First-principles data

crystal, space group, system, method, result
Be2 Po1 Te1, "Pmc21, no. 26", -, r2SCAN+rVV10, formation enthalpy -0.3 eV atom⁻¹
Ir3 U1, "Pm-3m, no. 221", -, r²SCAN, D_calc 20.68 g/cc; E_compound − E_competing phases -110 meV per atom; cohesive energy per atom 7.38 eV atom⁻¹; Fermi-level density of states 0.97 per eV per atom
ZrAuGa, P-6m2, -, r2SCAN+rVV10, formation enthalpy -0.7 eV atom⁻¹
I2 Mg1 O6, "P21, no. 4", -, r²SCAN, E_compound − E_competing phases -116 meV per atom
Au3 Ba1 Cs2 Sn2, "R-3m, no. 166", no spin, PBE, formation enthalpy -0.4 eV atom⁻¹
Ag1 Br2 Cs1, "P-4m2, no. 115", -, r2SCAN+rVV10, D_calc 4.89 g/cc; E_compound − E_competing phases 35 meV per atom; cohesive energy per atom 2.95 eV atom⁻¹
LuHSe, P-6m2, -, HSE06, calculated lowest direct bandgap 2.69 eV
Bi2 Pd2 Pt7 Te6(001) surface, "Cm, no. 8", -, r2SCAN+rVV10, surface energy σ 0.6 J m⁻²
orthorhombic MoRuP, -, -, r²SCAN, formation enthalpy -0.6 eV atom⁻¹
Ba5P3Cl, P63/mcm, -, r2SCAN+rVV10, calculated band gap 0.8 eV
As1 Ba1 Se3, "P21/c, no. 14", -, HSE06, calculated lowest direct bandgap 2.56 eV
B1 Bi1 Sc3, "Pm-3m, no. 221", -, r2SCAN+rVV10, magnetic moment per atom 0.0 μB per atom